First-principles data

When a neutral Si vacancy (site 3 of 8) in GeSi15 (Amm2) (32-atom cell) is calculated with LAK, the computed HOMO-LUMO gap is 0.000 eV. When a germanium-on-antimony substitution in Bi<sub>3</sub>Sb (R3m, #160) (biaxial ε<sub>∥</sub> = +1.5% on (0001), 25% Ge) is calculated with DFT (PBEsol), the computed HOMO-LUMO gap is 0.000 eV. When In substituting for Pb in PbS2 (Ibam) (under +1% of biaxial strain in the (100) plane, 25% In) is calculated with DFT (PBEsol), the computed HOMO-LUMO gap is 0.000 eV. We ran DFT (PBEsol) on In<sub>2</sub>Ga<sub>2</sub>S<sub>2</sub>TeSe (P31m, #157) and found that its computed HOMO-LUMO gap is 0.000 eV.